Computed values

crystal & case & theory & remark & result \\
\hline
CoCp(CO)2 adsorbed on Si(100)-(2×1), with one NH2 and one H on each dimer, and every NH2 on the same side of the row & coverage 0.85 per nm², intact & HSE06-D3//r2SCAN+rVV10 & not checked against measurements & electronic adsorption energy ΔE$_{ads}$, exothermic negative -0.62 eV \\
SiCl$_{4}$ adsorbed on an amorphous Si$_{2}$N$_{2}$O surface terminated with 1.7 NH$_{2}$, 3.4 OH and 3.4 NH groups per nm² & molecularly adsorbed at 0.85 per nm² & RPBE-D3//r2SCAN+rVV10 & not checked against measurements; one small patch, and a learned potential made the glass; the surface is metastable, as it has a lower form & electronic adsorption energy ΔE$_{ads}$, exothermic negative -0.42 eV \\
HCl adsorbed on hydroxylated monoclinic ZrO2(001), with 7.5 bridging OH per nm² & coverage 0.93 per nm², intact & rev-vdW-DF2//r2SCAN+rVV10 & not checked against measurements; at best metastable, as a reacted form is lower in r2SCAN+rVV10 & electronic adsorption energy ΔE$_{ads}$, exothermic negative -0.34 eV \\
BiPh3 adsorbed on α-cristobalite SiO2(101) with 4.9 single silanols per nm² & molecularly adsorbed at 0.61 per nm² & HSE06-D3//r2SCAN+rVV10 & the same calculation in r2SCAN+rVV10 missed its lab check & electronic adsorption energy ΔE$_{ads}$, exothermic negative -1.31 eV \\
Zr(NMe2)4 adsorbed on bare bixbyite Y2O3(111) & molecularly adsorbed at 0.52 per nm² & r2SCAN+rVV10 & not checked against measurements & electronic adsorption energy ΔE$_{ads}$, exothermic negative -3.33 eV \\
acetone adsorbed on bare monoclinic HfO2(-111) & molecularly adsorbed at 0.76 per nm² & rev-vdW-DF2//r2SCAN+rVV10 & a bond of the surface opens & electronic adsorption energy ΔE$_{ads}$, exothermic negative -1.43 eV \\
H$_{2}$S on W(110) precovered with 0.5 ML O in threefold hollow sites, (2×1) cell & molecularly adsorbed at 0.88 per nm² & RPBE & not checked against measurements; at best metastable, as a reacted form is lower in r2SCAN+rVV10 & electronic adsorption energy ΔE$_{ads}$, exothermic negative -0.13 eV \\
adsorbed NH$_{3}$ on Ru(0001) with preadsorbed O at 5.9 atoms/nm² & surface cell area 1.02 nm² & RPBE//rev-vdW-DF2 & the same calculation in rev-vdW-DF2 missed its lab check on clean surfaces & adsorbate binding energy (negative = attractive) -0.93 eV; ΔE$_{ads}$ relative to the clean surface (positive = weaker adsorption) -0.29 eV \\
Zr(NMe2)4 adsorbed on bare InP(110) & coverage 0.68 per nm², intact & rev-vdW-DF2//r2SCAN+rVV10 & the same calculation in r2SCAN+rVV10 missed its lab check & electronic adsorption energy ΔE$_{ads}$, exothermic negative -1.77 eV \\
MoF$_{6}$ adsorbed on Mo(110) with a precoverage of 10.7 NH nm⁻² & surface cell area 1.12 nm² & rev-vdW-DF2 & this method missed its lab check on clean surfaces & adsorbate binding energy (negative = attractive) -2.47 eV; ΔE$_{ads}$ relative to the clean surface (positive = weaker adsorption) 0.12 eV \\
SiH3OC(CH3)(CHC(CH3)(O)) adsorbed on Si-terminated MnP-type RhSi(011) (axes b < a < c) & - & r2SCAN+rVV10//rev-vdW-DF2 & the same calculation in rev-vdW-DF2 missed its lab check; a lower, chelated state may have been missed & adsorbate binding energy (negative = attractive) -2.13 eV; E$_{f}$ (vs. CH$_{4}$(g), H$_{2}$O(g), SiH$_{4}$(g), H$_{2}$(g)) 3.70 eV \\
RuCp2 adsorbed on Si0.5Ge0.5(100), with OH on each dimer's Si and H on its Ge, on alternate sides of the row & molecularly adsorbed at 0.82 per nm² & ωB97M-V//r2SCAN+rVV10 & not checked against measurements; one random arrangement of the alloy & electronic adsorption energy ΔE$_{ads}$, exothermic negative -0.89 eV \\
Sr(C5Me5)2 adsorbed on hydroxylated α-Al2O3(0001), with 15.3 bridging OH per nm² & molecularly adsorbed at 0.73 per nm² & RPBE-D3//r2SCAN+rVV10 & not checked against measurements & electronic adsorption energy ΔE$_{ads}$, exothermic negative -1.17 eV \\
Hf(OtBu)4 adsorbed on TiN(111), with a full layer of O in the places of the next N & molecularly adsorbed at 0.68 per nm² & rev-vdW-DF2 & not checked against measurements; an idealized termination; a bond of the surface opens & electronic adsorption energy ΔE$_{ads}$, exothermic negative -1.21 eV \\
NiI$_{2}$(ads) on NiAl(110) with Al/Ni termination & - & r2SCAN+rVV10//rev-vdW-DF2 & the same calculation in rev-vdW-DF2 missed its lab check & adsorbate binding energy (negative = attractive) -3.41 eV; formation energy, ΔE$_{form}$, using solid Ni, HI gas and H$_{2}$ gas as references -2.83 eV \\
HNMe2 adsorbed on chlorinated rutile TiO2(110), with 2.6 terminal Cl and 2.6 bridging Cl per nm² & molecularly adsorbed at 0.87 per nm² & RPBE-D3//r2SCAN+rVV10 & not checked against measurements; depends on the slab's thickness & electronic adsorption energy ΔE$_{ads}$, exothermic negative -1.44 eV \\
Hacac adsorbed on Al/Sc-terminated Al3Sc(111) & Hacac: acetylacetone (enol) & r2SCAN+rVV10//rev-vdW-DF2 & the same calculation in rev-vdW-DF2 missed its lab check & adsorbate binding energy (negative = attractive) -1.78 eV; formation energy E$_{f}$ with respect to gaseous CH$_{4}$, H$_{2}$O and H$_{2}$ 4.24 eV \\
EtSH adsorbed on bare bixbyite In2O3(111) & molecularly adsorbed at 0.56 per nm² & RPBE-D3//r2SCAN+rVV10 & not checked against measurements; at best metastable, as a reacted form is lower in r2SCAN+rVV10 & electronic adsorption energy ΔE$_{ads}$, exothermic negative -0.84 eV \\
SiF$_{3}$I on Ru/Si-terminated RuSi(110) (CsCl prototype) & - & RPBE//rev-vdW-DF2 & the same calculation in rev-vdW-DF2 missed its lab check & adsorbate binding energy (negative = attractive) 0.22 eV; E$_{f}$ (vs. HF(g), SiH$_{4}$(g), HI(g), H$_{2}$(g)) -3.76 eV \\
Co(CO)$_{3}$(NO)/CoSi$_{2}$(111) (Si-terminated) & - & rev-vdW-DF2 & this method missed its lab check & adsorbate binding energy (negative = attractive) -0.39 eV; formation energy relative to Co(s), CH$_{4}$(g), H$_{2}$O(g), NH$_{3}$(g) and H$_{2}$(g) 8.21 eV \\
NH3 adsorbed on Rh(211) & - & RPBE//rev-vdW-DF2 & the same calculation in rev-vdW-DF2 missed its lab check & adsorbate binding energy (negative = attractive) -0.71 eV \\
hexafluoroacetylacetone (enol) adsorbed on bare RuAl(110) & coverage 1.00 per nm², intact & vdW-DF2 & the same calculation in r2SCAN+rVV10 missed its lab check & electronic adsorption energy ΔE$_{ads}$, exothermic negative -1.16 eV \\